Calculated properties

We ran hybrid DFT (HSE06) on Al on Sn's site next to Al on Sn's site in rutile SnO2 [P42/mnm] (charge -1, spin 1/2, about Cs symmetry, nucleus: Sn with 6 O at 2.04 to 2.21 Å, 2.21 Å from the atom with the most spin) (remark: the isotropic part lacks core polarization) and found that its principal ¹¹⁹Sn hyperfine value (smallest in size) is 128 MHz, its principal ¹¹⁹Sn hyperfine value (middle in size) is 132 MHz and its principal ¹¹⁹Sn hyperfine value (largest in size) is 153 MHz. We ran r2SCAN on HSE06 geometries on the O(N)–Fe(Ga) pair in wurtzite GaN [P6₃mc] (charge +1, spin 5/2, about Cs symmetry, nucleus: Ga with 4 N at 1.94 to 1.96 Å, 3.18 Å from the atom with the most spin, mean of 2 alike) (remark: the isotropic part lacks core polarization; in a test radical the isotropic part was over 25% off the all-electron value) and found that its isotropic ⁶⁹Ga hyperfine coupling a is 7.48 MHz and its axial ⁶⁹Ga hyperfine coupling b (A∥ = a + 2b) is 1.26 MHz. When a substrate-free Hf₀.₅Zr₀.₅O₂ film 6 cation layers thick, cut parallel to the (101) plane of the tetragonal P42/nmc crystal (indexed on a 3.6 × 3.6 × 5.2 Å cell, Hf and Zr in alternate planes, with 2 H2O taken up on each face, doped with 1 Ge for Hf per 45 Å² cell, dopants in the middle layers) is calculated with r2SCAN+rVV10 (remark: not checked against measurements), the mean effective coordination number of Ge is 4.0, the mean bond length of Ge is 1.809 Å, the mean Bader charge of Ge is 2.46 e and the mean change in the bond vectors far from the dopants is 0.06 Å. We ran r2SCAN on HSE06 geometries on the Ge(Al)–Ge(Al) pair in wurtzite AlN (charge +1, spin 1/2, about Cs symmetry) (remark: this charge is never the stable one) and found that its net spin on all the Al atoms is 0.10 electrons, its net spin on all the Ge atoms is 0.31 electrons and its net spin on all the N atoms is 0.59 electrons. When an O atom (bonded to O) of intact adsorbed O3 on fluorinated monoclinic HfO2(-111), with 18.3 F per nm² (coverage 0.76 per nm²) is calculated with r2SCAN+rVV10 (remark: the surface is metastable, as it has a lower form), the bond length O-O is 1.24 Å and the height above the adsorbate-free surface's top heavy atom is 0.9 Å. When Si–O bond cleavage in SiF₃-OGa(OH)₂(H₂O) (gallium silicate cluster model) by HF in aqueous solution (3 further explicit waters, etchant at 1 mol/L, associative path) is calculated with ωB97M-V/SMD//B3LYP-D4 (remark: this method missed its lab check; includes the metal's uptake of water; the metal may hold too few waters; forms with a further bridge, which can be much lower, were left out), the Gibbs energy of the third intermediate relative to the separated reactants (adduct, 25 °C) is -29.9 kJ/mol, the Gibbs energy of the fourth intermediate relative to the separated reactants (adduct, 25 °C) is -31.1 kJ/mol, the Gibbs energy of the fifth transition state relative to the separated reactants (Si-O breaks, 25 °C) is 3.3 kJ/mol and the Gibbs energy of the product complex relative to the separated reactants (25 °C) is -13.2 kJ/mol. We ran r2SCAN+rVV10 on Pd_2 on clean GaAs(110) (remark: this method missed its lab check; reactions weren't searched for, so a lower one may exist) and found that its energy of a form that breaks surface bonds, relative to the lowest intact form is -0.01 eV. We ran LAK on r2SCAN geometries on an In atom (bonded to 6 O; to 5 O without the defect; 3.92 Å from the defect) at interstitial H (charge -1; as H on metal; nearest metals Zn at 1.6 Å, Zn at 1.7 Å, Zn at 2.4 Å, Zn at 2.5 Å and In at 3.1 Å) in a-InZnO (In:Zn = 1:5) (remark: such values missed their lab check, which had only other elements; a learned potential made the glass; usually not the lowest form at this charge) and found that its quadrupole coupling C_Q of ¹¹⁵In is -118 MHz.